Simulation summary

| compound | symmetry | case | method | remark | result |
|---|---|---|---|---|---|
| decomposition of surface-bound CH3CNHC to surface-bound CH3CNC and hydrogen adatom on Rh(111) | - | - | optB88-vdW//rev-vdW-DF2 | the same calculation in rev-vdW-DF2 missed its lab check | ETS − EIS, with the adsorbed reactant as initial state 1.42 eV |
| isolated Cu adatom on one Mo layer pseudomorphic with W(110) | - | - | transition-state theory on RPBE with r²SCAN+rVV10's prefactor | not checked against measurements; the added element's arrangement is assumed | Γ_hop per path in the easiest direction at 25 °C 4.2e+08 s⁻¹; Γ_hop per path in the easiest direction at 100 °C 2e+09 s⁻¹; Γ_hop per path in the easiest direction at 250 °C 1.1e+10 s⁻¹; Γ_hop per path in the easiest direction at 400 °C 3e+10 s⁻¹ |
| Si dangling bond (backed by two Si and one O) near the interface of SiO2 on Si(001) (model 3) | - | 0.7 Å into the Si from interface 2, total charge 0, reaction: Si-H → H in one of that atom's back bonds | r²SCAN + transition-state theory with a kT/h prefactor | one path at one site in one model; the same calculation in HSE06 missed its lab check | log10 of the forward rate constant (s⁻¹) from the ZPE-corrected barrier at 125 °C -10.2; log10 of the forward rate constant (s⁻¹) from the ZPE-corrected barrier at 400 °C -0.5 |
| c-Si | - | (V(Si) + H(i)) complex, total magnetic moment 1 μB for q = 0 and 2 μB for q = -1 | HISS | the spin is unsure; such values missed their lab check | vertical PL energy, conduction band electron captured by the defect at q = 0 0.18 eV; E_opt (vertical), electron photoionization to the conduction band from charge -1 0.60 eV; vertical emission energy for radiative capture of a hole by the defect in charge state -1 0.82 eV; vertical optical ionization energy, hole to the valence band, initial charge state 0 1.25 eV |
| freestanding HfO2 membrane with (-101) faces and 8 cation layers, derived from the monoclinic P21/c polymorph | - | 3 HCl adsorbed on each surface per 35 Å² cell | PBEsol on r²SCAN+rVV10 geometries | not checked against measurements | surface energy per unit area (mean of both faces, relative to the crystal and free HCl at 0 K) -0.18 J/m^2; excess energy over the bulk monoclinic (P21/c) polymorph and free HCl molecules at 0 K -47.8 meV per cation; reaction energy per HCl taken up by the bare film (negative if exothermic) -1.207 eV |
| amorphous In-Ga-Zn-O (In:Ga:Zn = 1:1:2) | - | O atom (bonded to 1 In, 1 Ga and 2 Zn at 1.82 to 2.24 Å), quenched sample no. 4, free of defects | DFT-r2SCAN | such values missed their lab check; a learned potential made the glass | oxygen-17 quadrupolar coupling C_Q 3.35 MHz; quadrupolar asymmetry parameter ηQ 0.59 |
| α-quartz SiO2 | P3221 | B on Si's site next to Ga on Si's site, charge -1, C1 symmetry, local vibrational mode: the only one, in a phonon gap | DFT-r2SCAN | its lab check passed, but had no case like this; may lie within the host's longitudinal optical band | harmonic vibrational frequency shift on substituting ¹⁰B for the defect's ¹¹B 18.9 1/cm; harmonic frequency shift Δω for ³⁰Si substituting for ²⁸Si at one neighbouring silicon site -6.5 1/cm |
| oxygen vacancy in 1:3:2 amorphous In-Ga-Zn oxide (In:Ga:Zn cation ratio) | - | 168-atom model no. 2 | HSE06 (relaxed in HSE06) | a learned potential made the glass; not checked against measurements; the RPA puts such levels lower in energy; corrected for the glass's own relaxation | E_CBM − ε(+2/0), each charge state in its own ground-state site -0.03 eV |
| protolysis reaction WF6(g) + (CH3)3CNH2(g) → W((CH3)3CNH)F5(g) + HF(g) | - | - | transition-state theory with Eckart tunneling on ωB97M-V//ωB97X-D3(BJ) | this method missed its lab check on rates | log10 k_HPL at 100 °C (k in cm³/molecule/s) -28.3; log10 k_HPL at 200 °C (k in cm³/molecule/s) -25.5; log10 k_HPL at 300 °C (k in cm³/molecule/s) -23.7; log10 k_HPL at 400 °C (k in cm³/molecule/s) -22.4 |
| C2H2 adsorbed on Ir(111)-(2×2)-O with 0.25 ML O in fcc hollows | - | adsorbed without dissociation, 0.98/nm² | r²SCAN+rVV10 | a bond of the surface opens | surface deformation energy 2.54 eV; adsorbate contribution to the deformation energy 3.72 eV; adsorbate-surface interaction energy relative to the deformed fragments -9.37 eV; nonlocal dispersion contribution to the adsorption energy -0.27 eV; adsorption ΔZPE 0.16 eV; ω_max of the adsorbate (harmonic) 3089 1/cm |
| orthorhombic Ni3Sn | Pmmn | upper face (001), I parallel to the (001) plane and ⊥ [100], single grain, diffuse surfaces (p = 0), lattice parameters with a less than b | r²SCAN + a Boltzmann size-effect model | not checked against measurements; its bulk resistivity comes from a calculation that missed its lab check | thin-film resistivity at 295 K and 5 nm thickness 22.3 micro-ohm cm; thin-film resistivity at 295 K and 10 nm thickness 16.6 micro-ohm cm; thin-film resistivity at 295 K and 20 nm thickness 13.1 micro-ohm cm |
| vacuum-separated Hf0.5Zr0.5O2 (110) slab containing 8 cation planes and constructed from the non-centrosymmetric orthorhombic structure (space group Pca2_1) | - | polar axis c, Hf and Zr in alternate planes, in-plane lattice relaxed, with areas as cut, bare | r²SCAN+rVV10 | not checked against measurements | vertical distance from cation layer 1 to cation layer 2, counted from the surface and averaged over the upper and lower faces 1.284 Å; vertical distance from cation layer 2 to cation layer 3, counted from the surface and averaged over the upper and lower faces 2.229 Å; vertical distance from cation layer 3 to cation layer 4, counted from the surface and averaged over the upper and lower faces 1.477 Å; vertical distance from cation layer 4 to cation layer 5, counted from the surface and averaged over the upper and lower faces 2.130 Å |
| interstitial C at the metastable form of the coincidence interface of Al-terminated θ-CuAl2(001) with N-terminated WC-type TaN(0001) | - | most stable interstitial site, one solute atom per 1.08 nm², matched at 3:15 surface cells, rotated by 15°, TaN strained by 0.1% and -3.7% | DFT-r2SCAN | not checked against measurements; an idealized interface, with no sites tried inside the TaN; the clean interface may be only metastable; a lower structure may exist | segregation energy referenced to an interstitial site in bulk CuAl2 (negative values favor segregation) -0.43 eV |
| adlayer of NH3 on the Al-terminated (100) surface of RuAl | - | 1.07 nm² surface supercell | RPBE//rev-vdW-DF2 | not checked against measurements; the program warned about an electronic state | mean energy of adsorption per adsorbed species at 5.6 nm⁻² (more negative = stronger binding, zero = unbound) -0.35 eV; mean energy of adsorption per adsorbed species at 7.4 nm⁻² (more negative = stronger binding, zero = unbound) -0.19 eV |
| reaction RuCp(CO)* → Ru(CO)* + (Cp)* on Ru(0001) | - | - | rev-vdW-DF2 | close to its periodic image, so may depend on the cell's size; DFT didn't follow the whole path | length of the breaking Ru-C bond in the transition state 3.37 Å; TS imaginary mode frequency with a frozen slab (absolute value) 75 1/cm; q_Bader(ads) at the TS -0.83 e; zero-point vibrational energy correction to the forward reaction barrier -0.09 eV |
| low-density non-crystalline InGaZnO4 (mass density 5.53 g/cm³) | - | Ga atom (bonded to 4 O; 2.82 Å from the defect) at an O vacancy holding one H (charge -1; as H on metal; the missing O was bonded to 1 In, 1 Ga and 1 Zn; nearest metals Zn at 1.8 Å, In at 2.4 Å, Ga at 2.8 Å, In at 2.9 Å and Zn at 3.0 Å) | HSE06 on r²SCAN geometries | such values missed their lab check; a learned potential made the glass; metals trap two of the electrons, and in HSE06 such forms are almost never as stable as charge +1; includes a lasting rearrangement of the glass | nuclear quadrupole coupling constant C_Q of ⁷¹Ga 25.4 MHz |
| an adatom of Cu on free-standing monolayer 2H-WSe2 | - | - | r²SCAN+rVV10 | not checked against measurements | ΔHf(q = 0) vs fcc Cu 2.81 eV |
| amorphous In-Ga-Zn oxide (In:Ga:Zn = 2:2:1) | - | In atom (neighbours O at 2.08, 2.18, 2.19 and 2.22 Å; H at 1.76 Å; nearest metal In at 3.30 Å; 1.76 Å from the defect) at interstitial H (charge -1; as H on metal; nearest metals In at 1.8 Å, In at 2.0 Å, Ga at 2.8 Å, In at 3.1 Å and Zn at 3.2 Å) | LAK ΔSCF on r²SCAN geometries | not checked against measurements; a learned potential made the glass; usually not the lowest form at this charge; without the cell's charged background, about 0.2 eV higher per unit of positive charge | ΔBE(In 3d) relative to the In mean in the defect-free film 0.01 eV |
| gaseous InMe2(OCH2CF3) | - | name: dimethyl(2,2,2-trifluoroethoxo)indium | ωB97M-V//ωB97X-D3(BJ) | - | RMS radius of the excess-electron orbital in the relaxed anion 2.2 Å |
| B replacing Si at the (011) twin boundary in C54-phase TiSi2 | - | 1.13 nm² of boundary area per solute atom, cell axes in order of increasing length a, b, c | RPBE | not checked against measurements | E_seg,min (from a substitutional site in bulk TiSi2, negative if bound) -0.55 eV |
| gaseous IrHCl⁻ | - | triplet, anion of: chlorohydridoiridium | ωB97X-D3(BJ) | - | Hirshfeld charge q(Ir) -0.34 e; Hirshfeld charge q(H) -0.19 e; Hirshfeld charge q(Cl) -0.47 e; Hirshfeld Nα − Nβ for the Ir atom 1.91; Hirshfeld Nα − Nβ for the H atom 0.01; Hirshfeld Nα − Nβ for the Cl atom 0.07 |
| beta-Si3N4 | - | Fe(i), charge 0, spin 1, about S6 symmetry, nucleus: Si with 4 N at 1.73 to 1.75 Å, 2.77 Å from the atom with the most spin, mean of 6 alike | DFT-HSE06 | - | atomic spin population (Voronoi partitioning) -0.017 electrons; atomic p spin population ρp (PAW sphere) -0.004 electrons; d contribution to the site's PAW-sphere spin magnetisation -0.003 electrons |
| CuAl2 | I4/mcm | randomly placed interstitial H atoms, 6.2 per 100 lattice sites, atoms at rest, averaged over directions | LDA + Kubo-Greenwood on PBEsol geometries | not checked against measurements | residual resistivity ρ0 10.8 micro-ohm cm; specific residual resistivity of the defects ρ0/c 1.7 μΩ cm per % of sites |
| first transition state in the aqueous cleavage of the Si-O bond of Si(CH3)3-OSiH3 (a cluster model of a low-k organosilicate) by H2O2 (keeping its O-O bond) | - | 3 further explicit waters, etchant at 1 mol/L, associative path; at this point: Si-O forms and 2 H transfers | B3LYP-D4/C-PCM | - | length of the Si–O bond to the leaving group 1.859 Å; absolute value of the imaginary frequency 141 1/cm; length of the partially formed Si-O bond 1.991 Å; angle of the bond being formed to the leaving-group bond 169 degrees |